zinc-blende GaAs [F-43m], +6.75% shear strain between [110] and [001]
functional: optB88-vdW
E_strained − E_unstrained: 16.88 meV atom⁻¹
τ_shear: 3.326 GPa

zinc-blende indium arsenide, -2% uniaxial strain along [001]
functional: PBE+D3(BJ)+SOC
E_strained − E_unstrained: 1.506 meV atom⁻¹
uniaxial stress (+ tensile, − compressive): -0.827 GPa

CsSbP2O8 [P-3], -0.8% uniaxial strain along [0001]
functional: MACE-MPA-0 (machine-learned potential)
E_strained − E_unstrained: 0.142 meV atom⁻¹
uniaxial stress (+ tensile, − compressive): -0.348 GPa

Li3VO4 (lithium orthovanadate) [Pnma], +3% uniaxial strain along [001], other dimensions held
functional: r2SCAN meta-GGA
E_strained − E_unstrained: 2.245 meV atom⁻¹
uniaxial stress (+ tensile, − compressive): 2.713 GPa